Calculated properties

According to r2SCAN, MnCrVO₄ (#74) has a ρ of 4.89 g/cc, an E_hull (compound itself excluded from the hull) of 5 meV per atom and a crystal binding energy relative to isolated atoms of 5.66 eV atom⁻¹.